First-principles data

| Compound | Space group | Case | Method | Remark | Result |
|---|---|---|---|---|---|
| ScRuP | P-62m | p-type conduction | r2SCAN + spin-orbit coupling | The undoped crystal's own electrons and holes change the coefficient by 10 μV/K or more up to 10²¹ per cm³ at 300 K, up to 10²¹ at 600 K and up to 10²¹ at 900 K, and the second set's often at heavier doping and lower temperature too. Those values, of which some even have their sign reversed, hang on the overlap, and on giving electrons and holes the same relaxation time. r2SCAN can close a real gap. HSE06 gives these bands no gap | Seebeck coefficient at 600 K (doping 1e+18 per cm³) -1 μV/K; Seebeck coefficient at 600 K (doping 1e+19 per cm³) -1 μV/K; Seebeck coefficient at 600 K (doping 1e+20 per cm³) -1 μV/K; Seebeck coefficient at 600 K (doping 1e+21 per cm³) -3 μV/K |
| RbH2PO2 | Pnma | holes | r2SCAN + spin-orbit coupling | The holes are so heavy that they may hop rather than move in bands, which the calculation assumes | Seebeck coefficient at 600 K (doping 1e+18 per cm³) 806 μV/K; Seebeck coefficient at 600 K (doping 1e+19 per cm³) 607 μV/K; Seebeck coefficient at 600 K (doping 1e+20 per cm³) 408 μV/K; Seebeck coefficient at 600 K (doping 1e+21 per cm³) 205 μV/K |
| YSc3S6 | P2_1/m | n-type conduction | r2SCAN + spin-orbit coupling | The undoped crystal's own electrons and holes change the coefficient by 10 μV/K or more up to 10¹⁸ per cm³ at 900 K, and the second set's often at heavier doping and lower temperature too. Those values hang on the gap, and on giving electrons and holes the same relaxation time. r2SCAN usually makes a gap too narrow. HSE06 gives these bands a gap of 1.55 eV | Seebeck coefficient at 600 K (doping 1e+18 per cm³) -578 μV/K; Seebeck coefficient at 600 K (doping 1e+19 per cm³) -380 μV/K; Seebeck coefficient at 600 K (doping 1e+20 per cm³) -189 μV/K; Seebeck coefficient at 600 K (doping 1e+21 per cm³) -41 μV/K |
| Ba2Ag2HfSe5 | C2/m | p-type conduction | HSE06 + spin-orbit coupling | - | Seebeck coefficient at 600 K (doping 1e+18 per cm³) 487 μV/K; Seebeck coefficient at 600 K (doping 1e+19 per cm³) 293 μV/K; Seebeck coefficient at 600 K (doping 1e+20 per cm³) 129 μV/K; Seebeck coefficient at 600 K (doping 1e+21 per cm³) 61 μV/K |
| RbPt2S3 | R-3m | n-type conduction | HSE06 + spin-orbit coupling | - | Seebeck coefficient at 600 K (doping 1e+18 per cm³) -622 μV/K; Seebeck coefficient at 600 K (doping 1e+19 per cm³) -424 μV/K; Seebeck coefficient at 600 K (doping 1e+20 per cm³) -232 μV/K; Seebeck coefficient at 600 K (doping 1e+21 per cm³) -76 μV/K |
| Ca3Al2N4 | C2/c | p-type conduction | r2SCAN + spin-orbit coupling | - | Seebeck coefficient at 600 K (doping 1e+18 per cm³) 675 μV/K; Seebeck coefficient at 600 K (doping 1e+19 per cm³) 477 μV/K; Seebeck coefficient at 600 K (doping 1e+20 per cm³) 284 μV/K; Seebeck coefficient at 600 K (doping 1e+21 per cm³) 119 μV/K |
| CrO2F2 | P2_1/c | p-type conduction | r2SCAN + spin-orbit coupling | The holes are so heavy that they may hop rather than move in bands, which the calculation assumes | Seebeck coefficient at 600 K (doping 1e+18 per cm³) 863 μV/K; Seebeck coefficient at 600 K (doping 1e+19 per cm³) 665 μV/K; Seebeck coefficient at 600 K (doping 1e+20 per cm³) 466 μV/K; Seebeck coefficient at 600 K (doping 1e+21 per cm³) 266 μV/K |
| Ba(N3)Cl | P21/m | holes | HSE06 + spin-orbit coupling | The holes are so heavy that they may hop rather than move in bands, which the calculation assumes | Seebeck coefficient at 600 K (doping 1e+18 per cm³) 834 μV/K; Seebeck coefficient at 600 K (doping 1e+19 per cm³) 636 μV/K; Seebeck coefficient at 600 K (doping 1e+20 per cm³) 437 μV/K; Seebeck coefficient at 600 K (doping 1e+21 per cm³) 238 μV/K |
| Al4SiO8 | C2/m | n-type conduction | HSE06 + spin-orbit coupling | - | Seebeck coefficient at 600 K (doping 1e+18 per cm³) -469 μV/K; Seebeck coefficient at 600 K (doping 1e+19 per cm³) -274 μV/K; Seebeck coefficient at 600 K (doping 1e+20 per cm³) -107 μV/K |
| LaAl3O6 | C2/c | n-type conduction | r2SCAN + spin-orbit coupling | - | Seebeck coefficient at 600 K (doping 1e+18 per cm³) -490 μV/K; Seebeck coefficient at 600 K (doping 1e+19 per cm³) -294 μV/K; Seebeck coefficient at 600 K (doping 1e+20 per cm³) -121 μV/K |
| Mg2SeS | R-3m | holes | r2SCAN + spin-orbit coupling | - | Seebeck coefficient at 600 K (doping 1e+18 per cm³) 604 μV/K; Seebeck coefficient at 600 K (doping 1e+19 per cm³) 407 μV/K; Seebeck coefficient at 600 K (doping 1e+20 per cm³) 224 μV/K; Seebeck coefficient at 600 K (doping 1e+21 per cm³) 97 μV/K |
| YGa2BO6 | C2/c | holes | HSE06 + spin-orbit coupling | - | Seebeck coefficient at 600 K (doping 1e+18 per cm³) 776 μV/K; Seebeck coefficient at 600 K (doping 1e+19 per cm³) 578 μV/K; Seebeck coefficient at 600 K (doping 1e+20 per cm³) 382 μV/K; Seebeck coefficient at 600 K (doping 1e+21 per cm³) 197 μV/K |